Computed values

| Compound | Symmetry | Functional | Result |
|---|---|---|---|
| Ge3 S8 Sn1 | P1 | HSE06 | average distance between Ge and its 4 nearest neighbours 2.229 angstrom |
| Be2Ge2P3Sb | C2 | HSE06 | average distance between Ge and its 4 nearest neighbours 2.406 angstrom |
| Ge1 Si1 | C2/m | r2SCAN | average distance between Ge and its 4 nearest neighbours 2.421 angstrom |
| SiGe3S4Se4 | P1 | r²SCAN+D3(BJ) | average distance between Ge and its 4 nearest neighbours 2.296 angstrom |
| Si9Ge3N16 | P1 | r2SCAN | average distance between Ge and its 4 nearest neighbours 1.832 angstrom |
| Ga4 Ge1 Se4 Sn3 | Cm | rVV10 | average distance between Ge and its 4 nearest neighbours 2.585 angstrom; average distance between Sn and its 4 nearest neighbours 2.695 angstrom |
| SiGeO4 | P1 | r2SCAN | average distance between Ge and its 4 nearest neighbours 1.736 angstrom |